Compound; Case; Theory; Remark; Result
α-cristobalite SiO2 (101) with silanol number αOH = 4.9 nm⁻² (single silanols); "Si atom (in C3H9Si; bonded to 3 C, and to O of the surface) of the adsorbed product of the step O-H* + SiMe3Cl → O-SiMe3* + HCl, 0.61 nm⁻² coverage"; r²SCAN+rVV10; the product may have lower forms; "Si–C bond length 1.86 angstrom; d(Si–O_surf) 1.66 angstrom; z coordinate relative to the highest non-hydrogen atom of the slab without adsorbate 1.3 angstrom"
hydrogen-terminated 4H-SiC(0001) with a single Si–H bond on every outermost Si atom; "surface Si atom (bonded to 3 C, and to C of the adsorbate; level with the adsorbate-free surface's top heavy atom) beside reacted CF2 (turned into CHF2 (with H from the slab, on Si)), 1.02 nm⁻² coverage"; r²SCAN+rVV10; other products may be lower; "Si–C bond length 1.88 angstrom; bond length between surface Si and adsorbate C 1.94 angstrom"
Ir(111) (clean surface); "Si atom (in C3H9Si; bonded to 3 C, and to Ir of the surface) of the adsorbed product of the step SiHMe3 → SiMe3* + H*, 0.98 nm⁻² coverage"; r²SCAN+rVV10; the product may have lower forms; "Si–C bond length 1.88 angstrom; d(Si–Ir_surf) 2.42 angstrom; z coordinate relative to the highest non-hydrogen atom of the slab without adsorbate 2.5 angstrom"
(0001) surface of β-Si3N4 with NH2 and NH coverages of 6.0 and 6.0 nm⁻²; "Si atom (in C3H9Si; bonded to 3 C, and to N of the surface) of the adsorbed product of the step N-H* + SiMe3Cl → N-SiMe3* + HCl, 0.67 nm⁻² coverage"; r²SCAN+rVV10; the product may have lower forms; "Si–C bond length 1.87 angstrom; d(Si–N_surf) 1.72 angstrom; z coordinate relative to the highest non-hydrogen atom of the slab without adsorbate 1.7 angstrom"
(-111)-oriented monoclinic HfO2 after surface hydroxylation (2.3 × 10¹⁴ terminal and 2.3 × 10¹⁴ bridging OH groups/cm²); "Si atom (in C3H7Cl2Si; bonded to C and 2 Cl, and to 2 O of the surface) of the adsorbed product of the step O-H* + Si(nPr)Cl3 → O-Si(nPr)Cl2* + HCl, 0.76 nm⁻² coverage"; r²SCAN+rVV10; the product may have lower forms; "Si–C bond length 1.89 angstrom; distance from Si to its nearest bonded Cl neighbour 2.25 angstrom; longest Si–Cl bond length 2.29 angstrom; smallest r(Si–O) to a substrate atom 1.64 angstrom; longest adsorbate–surface Si–O bond 1.78 angstrom; z coordinate relative to the highest non-hydrogen atom of the slab without adsorbate 0.6 angstrom"